Computed values

Q: What does r²SCAN+rVV10 give for (AsCl4)(AsF6) [P4/n, tetragonal]?
A: The occupation n_2p per F atom is 5.6 and the normalized first moment of the occupied F 2p projected density of states about the VBM is -1.87 eV.